{"compound": "La₄Ti₅Si₄O₂₂", "space_group": "C2/m", "system": "v_{O}⁰", "method": "r²SCAN", "vacancy-induced change in total magnetic moment [μ_B]": 0.30}
{"compound": "MgIn₂S₄", "space_group": "P4₁22", "system": "v_{In}⁰", "method": "r2SCAN+rVV10", "vacancy-induced change in total magnetic moment [μ_B]": 0.00}
{"compound": "Y₅CuS₄", "space_group": "C2/m", "system": "v_{Y}⁰", "method": "r²SCAN", "vacancy-induced change in total magnetic moment [μ_B]": 0.00}
{"compound": "B-site ordered inverse spinel NiFe₂O₄", "space_group": "P4₁22", "system": "v_{Ni}⁰", "method": "r2SCAN+U", "vacancy-induced change in total magnetic moment [μ_B]": -4}
{"compound": "RbAgIn", "space_group": "P2₁/m", "system": "v_{In}⁰", "method": "r²SCAN", "vacancy-induced change in total magnetic moment [μ_B]": 0.00}
{"compound": "MgTiN2", "space_group": "R-3m", "system": "neutral N vacancy", "method": "PBEsol", "vacancy-induced change in total magnetic moment [μ_B]": 0.00}
{"compound": "Cd4TeSeS2", "space_group": "I-4", "system": "neutral Cd vacancy", "method": "r2SCAN+rVV10", "vacancy-induced change in total magnetic moment [μ_B]": 0.00}
{"compound": "Li₂TiSiO₅", "space_group": "P4/nmm", "system": "v_{O}⁰", "method": "r²SCAN", "vacancy-induced change in total magnetic moment [μ_B]": 2}
{"compound": "Ag4SnTe5", "space_group": "I-4", "system": "neutral Ag vacancy", "method": "r2SCAN+rVV10", "vacancy-induced change in total magnetic moment [μ_B]": 0.00}
{"compound": "AgCuInGaTe₄", "space_group": "I-4", "system": "v_{Cu}⁰", "method": "r2SCAN+rVV10", "vacancy-induced change in total magnetic moment [μ_B]": 0.00}
{"compound": "Hg₅Ga₂Se₈", "space_group": "I-4m2", "system": "v_{Se}⁰", "method": "r2SCAN+rVV10", "vacancy-induced change in total magnetic moment [μ_B]": 0.00}
{"compound": "huanzalaite (MgWO₄)", "system": "v_{O}⁰", "method": "r²SCAN", "vacancy-induced change in total magnetic moment [μ_B]": 0.00}
{"compound": "CaCu₃V₄O₁₂", "space_group": "Im-3", "system": "Va_{O}⁰", "method": "r²SCAN", "vacancy-induced change in total magnetic moment [μ_B]": 2}
{"compound": "Rb₂AgVSe₄", "space_group": "Fddd", "system": "Va_{Se}⁰", "method": "r2SCAN+rVV10", "vacancy-induced change in total magnetic moment [μ_B]": 0.00}
{"compound": "Sm₂Ir₃Ga₉", "space_group": "Cmcm", "system": "v_{Ga}⁰", "method": "r²SCAN", "remark": "4f moments left out", "vacancy-induced change in total magnetic moment [μ_B]": 0.00}
{"compound": "NaInSn₂", "space_group": "P2₁2₁2₁", "system": "v_{In}⁰", "method": "r²SCAN", "vacancy-induced change in total magnetic moment [μ_B]": 0.31}